Within rev-vdW-DF2, a sheet of GeBiSbTe4 [R3m] (1 layer) is found to have an electron affinity of 4.36 eV. NaLiSi₄N₆ [Cm] was studied in PET-OMat-S (machine-learned potential), where its cell volume per atom equals 10.4 Å³/atom. A (0 1 0) slab of InBr [Cmcm] (12.1 Å film) was studied in DFT-PBEsol, where its mean nearest-neighbour (NN) spacing equals 2.979 Å, its film thickness measured between the outermost atomic centers equals 9.465 Å and its shortest interatomic contact equals 2.969 Å. A neutral missing Pt atom (v(Pt)) in PtCu₅ [Cmmm] (36-atom cell, Pt-rich) was studied in DFT-PBEsol, where its formation energy E_f equals 1.83 eV. Within CHGNet 0.3.0 (machine-learned potential), MoWO₆ [P4mm] is found to have an ω_max(Γ) of the simulation cell of 1001 cm⁻¹. BaLi2GeSe4 [I-42m] was studied in DFT-PBEsol, where its ΔEf equals -1.16 eV/atom. A (0 1 0) slab of Nb₄CN [P2₁/m] (6.2 Å film) was studied in DFT-r2SCAN, where its density of states within about 0.2 eV of the Fermi energy equals 0.777 states/eV per atom. Within GFN1-xTB (tight binding), a neutral Ge-on-C antisite in Ge2SiC [P3m1] (36-atom cell) is found to have a density of states within about 0.4 eV of the Fermi energy of 0.226 states/eV per atom.